DFT results

According to PET-MAD-S 1.6 (machine-learned potential), KGeAsI2 in P-6m2 (at 1.5 GPa) has an atomic volume of 34 Å^3/atom.
At the SevenNet-0 (machine-learned potential) level, Hg2SSe in P4/mmm, No. 123 shows a G_Hill of 7.44 GPa, an E_VRH of 21.33 GPa, a Poisson's ratio (Voigt–Reuss–Hill average) of 0.434, an aggregate compressional wave velocity VP of 2.646 km s⁻¹, a polycrystalline transverse sound velocity of 0.903 km s⁻¹ and a Debye temperature derived from elastic moduli of 107.0 K.
According to MACE-MPA-0 (machine-learned potential), GeTiO3 in Pm-3m has a G_Hill of 59.93 GPa, an E_VRH of 159.5 GPa, an elastic tensor component C11 of 271.9 GPa, an elastic tensor component C12 of 99.64 GPa, an elastic tensor component C44 of 46.83 GPa and a Poisson's ratio (Voigt–Reuss–Hill average) of 0.331.
According to WC, YScInN3 in C2/m, No. 12 (at 16 GPa) has an effective mass of electrons of 0.38 m_0.
According to DFT-PBEsol, HfSi3O8 in C2/m has a harmonic average of the effective mass of holes over crystal directions of 1.528 m_0.
At the DFT-PBEsol level, La2FeAlO6 in P4/mmm shows an atomic volume of 11 Å^3/atom.
At the GW (G0W0@PBE) level, Be2TeS in P-4m2, No. 115 shows a computed energy gap of 2.7 eV.
At the DFT-PBEsol level, m-Ni4B3 (ε_biax = -3% in the (100) plane) shows a computed energy gap of 0.0 eV.
At the PET-OMat-S (machine-learned potential) level, Cs2PbSnI6 in P4/m, No. 83 shows an atomic volume of 50 Å^3/atom.
According to DFT-r2SCAN, Pd3Nb2Se8 in Pbam, No. 55 (ε_biax = +1% in the (001) plane) has an atomic volume of 24 Å^3/atom.
At the DFT-PBE level, a two-dimensional structure of tungsten(IV) sulfide (biaxial in-plane strain ε = -1%) (remark: without LO-TO splitting) shows a highest Γ-point phonon frequency of 431 cm-1.
At the HSE06@PBE level, a two-dimensional structure of germanium(II) selenide shows an ionization potential (IP) of 4.4 eV.